Calculated properties

When orthorhombic Al2Te3 (#44) is calculated with r2SCAN+rVV10, the ΔEf is -0.52 eV per atom. Measurements on Al2Te3 (phase not stated) find a formation enthalpy of -78 kcal/mol (298 K, combustion microbomb calorimetry).
When WRuB6 (Imm2) is calculated with r²SCAN, the volume per atom is 8.5 Å^3/atom.
We ran r²SCAN on orthorhombic TmCoC2 (#38) and found that its G is 108.2 GPa and its modulus of elasticity in tension is 273 GPa.
We ran r²SCAN on orthorhombic Cs2WSe2S2 (#62) and found that its volumetric mass density is 4.38 g/cm3, its energy relative to competing phases is 3 meV atom⁻¹ and its cohesion energy is 4.04 eV per atom.
When BiMg30O32 (P4/mmm) is calculated with r²SCAN, the ΔEf is -2.83 eV per atom.
We ran r2SCAN+D4 on trigonal ScTe2 (#164) and found that its transport spin polarization (negative if minority spins dominate) is 0.00 %, its rms Fermi velocity is 5.62 10⁵ m/s, its ωp,a is 4.30 eV, its b-axis plasma energy ħω_p is 4.30 eV, its plasma frequency for light polarized along c is 3.36 eV and its minimum directional plasma frequency is 3.36 eV.
We ran r2SCAN+U on Cr2O3 (R-3c) (temperature: 600) and found that its Γ_4ph/Γ_total of heat-carrying phonons at 600 K (r2SCAN+U, BTE) is 4.3 % and its phonon mean free path at 50% cumulative lattice thermal conductivity at 600 K (BTE, r2SCAN+U) is 41.6 nm.
When rhombohedral RbKAs (10-11) (#166) is calculated with r²SCAN, the γ_surf is 0.25 J/m².
We ran DD-r2SCANH with spin-orbit coupling on YAP (YAlO3) and found that its DD-r2SCANH minimum direct gap minus fundamental gap is 0.00 eV.
When BaCu2O4 (I41/a) (temperature: 300) is calculated with r²SCAN, the lattice thermal conductivity along the most conductive direction at 300 K (BTE, r2SCAN) is 7.92 W/m·K, the isotropic average of the lattice thermal conductivity tensor at 300 K without isotopic disorder (phonon Boltzmann equation, r2SCAN meta-GGA) is 7.58 W/m·K, the proportion of heat-carrying phonon scattering due to four-phonon interactions in an r2SCAN BTE calculation at 300 K is 5.4 %, the phonon MFP at 50% of cumulative κL at 300 K from the Boltzmann transport equation with r2SCAN is 50.0 nm, the lattice thermal conductivity along the a axis at 300 K from the Boltzmann transport equation with r2SCAN is 7.92 W/m·K and the lattice contribution to the thermal conductivity along b at 300 K (Boltzmann transport, r2SCAN meta-GGA) is 7.92 W/m·K.
When monoclinic Bi4As3Te (001) (#6) is calculated with r2SCAN+rVV10, the γ_surf is 0.36 J/m².
When monoclinic WO2 (#11) is calculated with r²SCAN, the volumetric mass density is 9.69 g/cm3, the energy relative to competing phases is 251 meV atom⁻¹, the cohesion energy is 6.39 eV per atom and the density of states at the Fermi level is 0.20 per eV per atom. Experiment gives WO2 (P21/c) a density of 10.8 g/cm³. Experiment gives WO2 (monoclinic, P21/c) a cohesive energy of 6.6854 eV per atom (0 K).
We ran HSE06 on tetragonal Sr10Au5Bi2Sb3 (#139) and found that its theoretical VBM–CBM gap is 0.69 eV.
When triclinic Ca2ScTaO6 (#2) is calculated with r²SCAN, the bulk modulus is 162 GPa.
We ran HSE06 on tetragonal SiTe2 (#122) and found that its theoretical smallest direct band-gap energy Eg,dir is 2.15 eV.
When MgPtO3 (R-3) is calculated with r²SCAN, the bulk modulus is 177 GPa.
We ran r2SCAN, of the electrons alone, at long wavelengths on monoclinic CsRbHfWB2O9 (#5) and found that its double refraction is 0.021 and its optical index n is 1.619.
We ran r²SCAN on orthorhombic LaYSn2O7 (213) (#74) and found that its γ_surf is 1.49 J/m².
When orthorhombic LiAlSi3C4 (010) (#31) is calculated with r²SCAN, the valence band maximum below the vacuum level is 3.23 eV.
We ran HSE06 on ZnBi2 (P41212) and found that its theoretical smallest direct band-gap energy Eg,dir is 0.53 eV, its volumetric mass density is 7.55 g/cm3 and its energy relative to competing phases is 68 meV atom⁻¹.
When orthorhombic Cu5Si3 (#55) is calculated with r²SCAN, the total magnetic moment per atom is 0.00 μB per atom.
When orthorhombic Ba3Ga2N4 (#52) is calculated with r²SCAN, the volumetric mass density is 6.14 g/cm3, the energy relative to competing phases is -21 meV atom⁻¹ and the cohesion energy is 4.14 eV per atom. In the lab, it shows a density of 6.148 g/cm³ (orthorhombic, calculated from X-ray cell).
We ran PBEsol on tetragonal Mg3Ir2 (#139) and found that its volume per atom is 15.6 Å^3/atom.
We ran r2SCAN+rVV10 on HgCdP4 (C2) and found that its volumetric mass density is 5.46 g/cm3 and its cohesion energy is 2.78 eV per atom.
When hexagonal KAcS2 (#194) is calculated with r2SCAN+rVV10, the volume per atom is 30.9 Å^3/atom.
When ZnPdO3 (P-31c) is calculated with r2SCAN+rVV10, the bulk modulus is 176 GPa.
When Ti2Nb2W2Zn (I4/mmm) is calculated with a learned potential, on a structure that the potential relaxed and DFT didn't, the mean atomic volume of the structure optimised with a machine-learned potential and not with DFT is 16.34 Å^3/atom, the E_f (MLIP energy and geometry, not DFT-relaxed) is -0.068 eV per atom and the ΔE_MLIP vs. competing phases (MLIP-relaxed, not DFT-relaxed) is 32 meV atom⁻¹.
We ran r²SCAN on orthorhombic BaTi2O5 (#63) and found that its volumetric mass density is 5.06 g/cm3, its energy relative to competing phases is 137 meV atom⁻¹ and its cohesion energy is 6.46 eV per atom. When BaTi2O5 (monoclinic, C2) is measured, the density is 5.2 g/cm³ (single crystal).
We ran r2SCAN+rVV10 on orthorhombic Al4SbAs3 (#31) and found that its ΔEf is -0.49 eV per atom.
We ran r2SCAN+rVV10 on trigonal La2O2Te3I2 (#164) and found that its total magnetic moment per atom is 0.00 μB per atom.
We ran r2SCAN+rVV10 on rhombohedral ZrIBr (#166) and found that its volume per atom is 27.8 Å^3/atom.
When rhombohedral Mg4CdS5 (#166) is calculated with r2SCAN, quasi-harmonic to first order, the r2SCAN-calculated average linear thermal expansivity at T = 300 K is 16.5 ppm/K, the r²SCAN mean coefficient of linear thermal expansion (CLTE) between 300 and 1000 K is 17.5 ppm/K, the average Grüneisen parameter at 300 K (r2SCAN) is 1.86 and the thermal pressure coefficient αK_T at 300 K calculated with r²SCAN is 3.85 MPa/K.